crystal  case  theory  remark  result
amorphous In-Zn oxide (In:Zn = 1:2)  O atom (bonded to 1 In and 3 Zn at 1.96 to 2.20 Å), defect-free, quenched sample 4  HSE06 on r²SCAN geometries  such values missed their lab check; a learned potential made the glass  quadrupole coupling C_Q of ¹⁷O -2.46 MHz
a-In-Ga-O (cation ratio In:Ga = 3:1)  O atom (bonded to 1 In and 2 Ga; to 2 In and 2 Ga without the defect; 2.62 Å from the defect) at interstitial H (charge +1; as a hydroxyl; nearest metals Ga at 2.5 Å, In at 2.5 Å, Ga at 2.7 Å, In at 2.7 Å and Ga at 3.0 Å)  DFT-r2SCAN  such values missed their lab check; a learned potential made the glass; includes a lasting rearrangement of the glass  quadrupole coupling C_Q of ¹⁷O 4.18 MHz; field-gradient asymmetry η 0.34
a-In-Ga-O (cation ratio In:Ga = 1:2)  O atom (bonded to 1 In and 2 Ga; 2.25 Å from the defect) at interstitial H (charge +1; as a hydroxyl; nearest metals Ga at 2.4 Å, Ga at 2.5 Å, In at 3.0 Å, Ga at 3.2 Å and Ga at 3.3 Å)  HSE06 on r²SCAN geometries  such values missed their lab check; a learned potential made the glass; includes a lasting rearrangement of the glass  quadrupole coupling C_Q of ¹⁷O 6.34 MHz
a-InGaZnO (In:Ga:Zn = 2:3:1)  O atom (bonded to 2 In, 1 Ga and 1 Zn; 2.93 Å from the defect) at interstitial H (charge -1; as a hydroxyl; nearest metals Ga at 2.3 Å, Ga at 2.3 Å, Ga at 2.7 Å, In at 2.8 Å and In at 2.9 Å)  DFT-r2SCAN  such values missed their lab check; a learned potential made the glass; metals trap two of the electrons, and in HSE06 such forms are almost never as stable as charge +1  quadrupole coupling C_Q of ¹⁷O 2.66 MHz; field-gradient asymmetry η 0.88